Within HSE06 on r²SCAN geometries, an O atom (bonded to 3 Ga; 3.27 Å from the defect) at interstitial H (charge -1; as H on metal; nearest metals Zn at 1.7 Å, Ga at 1.7 Å, Ga at 2.6 Å, Ga at 2.6 Å and Ga at 3.3 Å) in a-GaZnO (Ga:Zn = 5:1) (remark: such values missed their lab check; a learned potential made the glass; usually not the lowest form at this charge) is found to have a ¹⁷O quadrupolar coupling constant C_Q of 5.80 MHz.
Within DFT (r2SCAN), a complex of lanthanum on the zirconium site and gallium on the hafnium site in HfZrO4 (Pc, no. 7) (polar orthorhombic phase, Hf and Zr in alternate (001) planes, charge -2) is found to have an atoms-in-molecules (AIM) charge of one oxygen atom 3.2 Å from the defect's center of -1.35 e, an atoms-in-molecules (AIM) charge of one oxygen atom 3.3 Å from the defect's center of -1.29 e, an atoms-in-molecules (AIM) charge of one oxygen atom 3.4 Å from the defect's center of -1.36 e, an atoms-in-molecules (AIM) charge of one oxygen atom 3.5 Å from the defect's center of -1.31 e, an atoms-in-molecules (AIM) charge of one oxygen atom 3.6 Å from the defect's center of -1.35 e and an atoms-in-molecules (AIM) charge of one oxygen atom 3.8 Å from the defect's center of -1.32 e.